| Formula | Symmetry | System | Method | Result |
|---|---|---|---|---|
| orthorhombic BaSi2 | Pnma | Au substituting for Si (site 1 of 3), 1 in 32 | GGA-PBEsol | substitution energy E$_{sub}$ 0.8 eV |
| sodium palladium hydride (Na$_2$PdH$_6$) | Fm$\bar{3}$m | - | HSE | calculated minimum vertical band gap 4.737 eV; hole effective mass (harmonic mean over directions) 0.959 m₀ |